{"compound": "AlCuPtMn (110) surface", "space_group": "F-43m", "system": "6.4 Å thin film", "method": "SevenNet-0 (machine-learned potential)", "surface formation energy [J/m²]": 1.27}
{"compound": "Pd5ScTe", "space_group": "P4/mmm", "system": "Se-for-Te substitution, 1 of 4 replaced", "method": "r²SCAN", "lattice constant a [Å]": 4.055, "cell length c [Å]": 7.320, "average distance from the impurity site to the 8 nearest atoms [Å]": 2.636, "volumetric strain based on volume per atom [%]": -1.337}
{"compound": "HgCd7S7Se", "space_group": "R3m", "system": "neutral S vacancy (site 3 of 7), 48-atom supercell", "method": "r²SCAN", "calculated widest DOS gap near the Fermi level E_F [eV]": 0.861, "calculated electronic gap between occupied and empty levels [eV]": 0.861}
{"compound": "AuKRbAs", "space_group": "Ama2", "method": "GGA-PBEsol", "remark": "doubtful", "hole effective mass m_h* harmonically averaged over directions [m_0]": 1.628}
{"compound": "Ga2Au2MgSr", "space_group": "P-3m1", "method": "GGA-PBEsol", "E_f [eV per atom]": -0.61}
{"compound": "Sn2GaY6 (10-10) surface", "space_group": "P-62m", "system": "14.2 Å thin film", "method": "r²SCAN", "surface formation energy [J/m²]": 1.04}
{"compound": "ZnCs2P2Se6", "space_group": "P-1", "system": "Ga-for-Zn substitution, 1 of 4 replaced", "method": "BLYP", "remark": "doubtful: the cells may be in different spin or electronic states, so their differences needn't come from the stated change", "calculated widest DOS gap near the Fermi level E_F [eV]": 1.232, "calculated electronic gap between occupied and empty levels [eV]": 0.000}
{"compound": "Cu3Pt2Co3", "space_group": "Pmmm", "system": "neutral Pt vacancy (next to 4 Co and 8 Cu), 32-atom cell, chemical potentials of the pure elements", "method": "PET-OMat-S (machine-learned potential)", "formation energy [eV]": 1.83}
{"compound": "MgC2 (110) surface", "space_group": "P4_2/mnm", "system": "11.1 Å thin film", "method": "GGA-PBEsol", "surface formation energy [J/m²]": 0.80}
{"compound": "AlIn2Zr (100) surface", "space_group": "I4/mmm", "system": "8.2 Å thin film", "method": "r²SCAN", "remark": "doubtful", "density of states within about 0.2 eV of the Fermi energy [states/eV per atom]": 0.689}
{"compound": "AuAg5", "space_group": "P-62m", "method": "PET-OMat-S (machine-learned potential)", "E_f [eV per atom]": -0.04}
{"compound": "AlIn7Sb8", "space_group": "Amm2", "system": "neutral Al self-interstitial, 32-atom supercell", "method": "HSE", "calculated widest DOS gap near the Fermi level E_F [eV]": 0.378, "calculated electronic gap between occupied and empty levels [eV]": 0.000}
{"compound": "TaPt4", "space_group": "I4/m", "method": "EAM (force field)", "single-crystal elastic constant C44 [GPa]": 54.84, "ω_max(Γ) of the simulation cell [1/cm]": 143.9, "Hill-averaged Poisson ratio": 0.437, "polycrystalline longitudinal sound velocity [km/s]": 3.444, "v_t (polycrystal) [km/s]": 1.149, "Debye temperature derived from elastic moduli [K]": 155.5}
{"compound": "TaHf3N4", "space_group": "Pmm2", "system": "neutral interstitial C, 32-atom cell, chemical potentials of the pure elements", "method": "GGA-PBEsol", "formation energy [eV]": 4.19}
{"compound": "InCu5 (10-10) surface", "space_group": "P-62m", "system": "15.9 Å thin film", "method": "r²SCAN", "density of states within about 0.2 eV of the Fermi energy [states/eV per atom]": 0.321}
{"compound": "Mo3WTa4", "space_group": "Pmmm", "system": "neutral Mo vacancy (site 1 of 2), 32-atom cell, chemical potentials of the pure elements", "method": "PET-MAD-S 1.6 (machine-learned potential)", "formation energy [eV]": 2.84}
{"compound": "GeSi4C4Sn", "space_group": "I-4", "system": "Ga-for-Ge substitution, 1 of 4 replaced", "method": "r²SCAN", "lattice constant a [Å]": 7.431, "cell length c [Å]": 4.764, "average distance from the impurity site to the 4 nearest atoms [Å]": 2.286, "volumetric strain based on volume per atom [%]": 0.235}
{"compound": "MgPt5P", "space_group": "P4/mmm", "system": "Pb substituting for Mg, 1 in 4", "method": "GGA-PBEsol", "density of states within about 0.4 eV of the Fermi energy [states/eV per atom]": 0.324}
{"compound": "AgMgSr2", "space_group": "Fm-3m", "system": "Pb-for-Mg substitution, 1 of 8 replaced", "method": "HSE", "substitution energy [eV]": -1.68}
{"compound": "TaNbPt4Al10", "space_group": "Cmmm", "method": "r²SCAN", "mean Ta–neighbor distance (12 nearest neighbors) [Å]": 2.853}
{"compound": "CdCaCs2I6 (10-10) surface", "space_group": "P-3m1", "system": "7.1 Å thin film", "method": "r2SCAN+D4", "calculated energy band gap [eV]": 3.11}
{"compound": "Ni5As2 (010) surface", "space_group": "Ibam", "system": "11.2 Å thin film", "method": "r²SCAN", "surface formation energy [J/m²]": 1.61}
{"compound": "RbCl3", "space_group": "R-3m", "system": "Se-for-Cl substitution (4-fold site), 1 of 24 replaced", "method": "HSE", "net spin magnetic moment per cell [μB]": 1, "largest local magnetic moment (spin contribution) [μB]": 0.386}
{"compound": "K2HfF6", "space_group": "P-62m", "method": "r²SCAN", "single-crystal elastic constant C44 [GPa]": 23.89, "Hill-averaged Poisson ratio": 0.291, "polycrystalline longitudinal sound velocity [km/s]": 4.520, "v_t (polycrystal) [km/s]": 2.455, "Debye temperature derived from elastic moduli [K]": 342.2}
{"compound": "Mg2HfO4", "space_group": "I41/amd", "system": "neutral Mg-on-Hf antisite, 28-atom cell", "method": "r2SCAN+SOC", "net spin magnetic moment per cell [μB]": 1.999, "largest local magnetic moment (spin contribution) [μB]": 0.373, "largest magnitude of the atomic orbital moment μ_L [μB]": 0.005}
{"compound": "KClF2", "space_group": "R-3m", "method": "HSE", "calculated lowest direct bandgap [eV]": 5.367}
{"compound": "WNiLaNaO6", "space_group": "P2_1/m", "system": "Pb-for-Na substitution, 1 of 4 replaced", "method": "HSE", "calculated widest DOS gap near the Fermi level E_F [eV]": 3.647, "calculated electronic gap between occupied and empty levels [eV]": 0.070, "net spin magnetic moment per cell [μB]": 7, "largest local magnetic moment (spin contribution) [μB]": 1.755}
{"compound": "Cr3N", "space_group": "P312", "system": "neutral Cr-on-N antisite, 24-atom cell, N-rich", "method": "GGA-PBEsol", "formation energy [eV]": 6.89}
{"compound": "PdSeO3", "system": "neutral Se vacancy in a sheet, 40-atom supercell", "method": "AM05", "remark": "doubtful", "conduction band minimum below the vacuum level [eV]": 5.05}
{"compound": "WMoY2As6", "space_group": "Pm", "method": "LAK", "remark": "doubtful: it includes the strain energy of another functional's geometry", "E_f [eV per atom]": -0.26}
{"compound": "TaNbN", "space_group": "P-3m1", "method": "GGA-PBEsol", "volume [Å^3/atom]": 13.3}
{"compound": "GaCo3Sc2", "space_group": "R-3m", "system": "neutral interstitial O, 24-atom supercell", "method": "r²SCAN", "largest displacement magnitude among host-lattice atoms [Å]": 0.333}